| Formula | Space group | System | Method | Theoretical energy band gap [eV] | expt. |
|---|---|---|---|---|---|
| SiTe | Cmc21 | - | HISS+SOC | 1.21 | SiTe (amorphous): optical gap 1.24 eV (mobility edge to mobility edge transition, pump-probe reflectivity) |
| SrAg3Ga(100) | I4mm | 4.7 Å slab | HISS | 0.00 | - |
| ordered Cd0.6Hg0.4S0.8Se0.2 | I-4m2 | - | LDA | 0.00 | - |
| Sc5Sb4Se(001) | Immm | 10.1 Å slab | SOGGA | 0.00 | - |
| Ag2HgGeSSe3(010) | Cm | 4.1 Å slab | HISS | 3.19 | - |
| Co8Pt3(100) | C2/m | 11.7 Å slab | r²SCAN+rVV10 | 0.00 | - |
| K2PdS2(010) | Cmc2_1 | 22.9 Å slab | HSE06 | 1.32 | - |
| CaMnF6 | C2/m | (100) surface, 3.9 Å film | optPBE-vdW | 1.90 | - |